Simulation summary

crystal  space group  case  functional  remark  calculated Eg [eV]  measured
Nb₄V₂Mo₃  P3̄m1  under biaxial strain of +1% in the (0001) plane  DFT (r2SCAN)  -  0.00  -
C₂H₆Cl₂SO  P2₁  under 6 GPa  MGGAC  -  3.05  -
Ba₃ZrTi₂O₉  Cmmm  under 6 GPa  evGW@r2SCAN  -  4.45  -
ZrMnRhGe  F4̄3m  -  hybrid DFT (HSE06)  -  0.94  -
8H-carborundum  -  -  hybrid DFT (HSE06)  -  2.68  band gap 2.86 eV (8H, indirect, exciton gap)
Zr₂NiAsP  P6₃/mmc  -  BLYP  -  0.00  -
CdRhCl₆  R3̄  -  DFT (PBEsol)  -  0.00  -
D0a NbNi₃  -  +1.5% shear, axes [010] and [100]  DFT (r2SCAN)  -  0.00  -
Ca₃In₂O₆  I4/mmm  under 12 GPa  RS-DDH  -  3.37  -
NbMoTi2O8  C222  -1.5% biaxial strain in the (001) plane  DFT (PBEsol)  -  0.00  -
Ru₂FeAl  Fm3̄m  under biaxial strain of +0.8% in the (110) plane  DFT-LDA  not the ground state  0.00  -
Pd4Cu3Sn2  C2/m  -2% biaxial strain in the (100) plane  HISS  -  0.00  -